With HSE06 hybrid DFT, we obtain for RbCa(N3)2Br (space group Cmmm, #65) a computed least direct gap of 5.06 eV.
Calculations on CsLiSn2O3 (space group R-3c, #167) with HSE06 hybrid DFT yield a computed least direct gap of 2.72 eV.
Calculations on TlGaS2 (space group I4/mcm, #140) with HSE06 hybrid DFT yield a computed least direct gap of 1.33 eV, a density of 5.76 g/cm³ and an energy above competing phases of 47 meV/atom. In the lab, TlGaS2 (C2/c) shows a density of 5.72 g/cm³ (single crystal, 293 K). In the lab, TlGaS2 (monoclinic, C2/c) shows a smallest direct gap of 2.62 eV (single crystal, low temperature, exciton peak plus estimated exciton binding energy, exciton absorption).
Calculations on Cs2NbO3F (space group Amm2, #38) with HSE06 hybrid DFT yield a computed least direct gap of 4.72 eV.
With HSE06 hybrid DFT, we obtain for Cu3Ga3Se4S2 (space group C222, #21) a computed least direct gap of 1.54 eV and a density of 5.14 g/cm³.
Calculations on Cr2GeSe4 (space group C2/m) with HSE06 hybrid DFT yield a computed least direct gap of 0.72 eV.
Calculations on LiMg4GaP4 (space group C2/m) with LAK yield a computed least direct gap of 1.44 eV.
With HSE06 hybrid DFT, we obtain for LiLuCl4 (space group P2/c, #13) a computed least direct gap of 6.37 eV.
With r2SCAN meta-GGA, we obtain for Cs3ZnAsO (space group P6_3mc, #186) a computed least direct gap of 1.40 eV.
Calculations on LuAlF6 (space group C2/m, #12) with r2SCAN meta-GGA yield a computed least direct gap of 7.59 eV.
With HSE06 hybrid DFT, we obtain for InOCl (space group Pmmn) a computed least direct gap of 4.11 eV.
With HSE06 hybrid DFT, we obtain for Li4CuCl5 (space group I4/mmm, #139) a computed least direct gap of 4.74 eV.
With HSE06 hybrid DFT, we obtain for SrCaTi2O6 (space group Pmn2_1, #31) a computed least direct gap of 3.83 eV.
With HSE06 hybrid DFT, we obtain for CdGeO3 (space group C2/c, #15) a computed least direct gap of 3.47 eV, a density of 5.88 g/cm³ and an energy above competing phases of 1 meV/atom. Experiment gives CdGeO3 (C2/c) a density of 5.7 g/cm³ (diopside type, direct density measurement).
With HSE06 hybrid DFT, we obtain for K2CuCl3 (space group Pnma, #62) a computed least direct gap of 4.07 eV.
Calculations on chalcopyrite CdSiP2 with HSE06 hybrid DFT yield a computed least direct gap of 1.98 eV. When CdSiP2 (I-42d) is measured, the smallest direct gap is 2.75 eV (chalcopyrite, 300 K, A, B, C transitions unresolved, electroreflectance).
Calculations on double perovskite Cs2AgInF6 (space group Fm-3m) with HSE06 hybrid DFT yield a computed least direct gap of 4.30 eV, a density of 5.21 g/cm³ and an energy above competing phases of -29 meV/atom.
Calculations on NaZnP (space group Pnma, #62) with HSE06 hybrid DFT yield a computed least direct gap of 2.04 eV.
With HSE06 hybrid DFT, we obtain for Ca2CdBiAs (space group Cmc2_1, #36) a computed least direct gap of 0.86 eV, a density of 5.48 g/cm³ and an energy above competing phases of 5 meV/atom.
Calculations on LiBeP (space group P4/nmm, #129) with HSE06 hybrid DFT yield a computed least direct gap of 2.23 eV and a density of 2.02 g/cm³. As measured, it has a density of 1.98 g/cm³ (anti-PbFCl type).
Calculations on HgTeO4 (space group P2/c, #13) with HSE06 hybrid DFT yield a computed least direct gap of 2.88 eV.
Calculations on AlCrO3 (space group R3c, #161) with HSE06 hybrid DFT yield a computed least direct gap of 4.79 eV.
Calculations on Cs3AsO4 (space group Imm2, #44) with PBE0 yield a computed least direct gap of 5.67 eV and a density of 4.56 g/cm³.
With HSE06 hybrid DFT, we obtain for TlCuO (space group Cmcm, #63) a computed least direct gap of 1.28 eV, a density of 7.65 g/cm³ and an energy above competing phases of 54 meV/atom.